Calculated properties

We ran rev-vdW-DF2//r²SCAN+rVV10 on the etch step *AlF + HF(g) → *AlF-F + H (on 1 N) (HF splitting its H-F bond) on AlN(0001), θ(F) = 0.75 ML with respect to top Al (at a site with one Al that starts bonded to F at 1.67, N at 1.91, N at 1.93 and N at 1.93 Å, 1.00 nm² cell) (remark: not checked against measurements; other bonds change too; the polar slab has an unscreened field) and found that its energy of the same dissociation from the separated reactants to its lowest product found, which may be bonded otherwise than in the equation is -1.22 eV.

We ran r²SCAN+rVV10 on the etch step HCl(g) → Cl (on 1 Ti) + H (on 1 O), with the surface's Ti-O parted (HCl splitting its H-Cl bond, starting over Ti and O) on anatase TiO₂(001) without adsorbates (in-plane supercell area: 1.28 nm2) (remark: not checked against measurements; other bonds change too; the surface is metastable, as it has a lower form) and found that its reaction energy of the same dissociation from separated reactants to the lowest-energy product found (bonding may differ from the equation) is -2.29 eV.